DFT results

r2SCAN run on MnGa2O4 (manganese gallate) (I-4), Au at the Mn position, on 1 of 5 sublattice sites finished: computed maximum gap around the Fermi energy = 0.932 eV, computed electronic gap between occupied and empty levels = 0.000 eV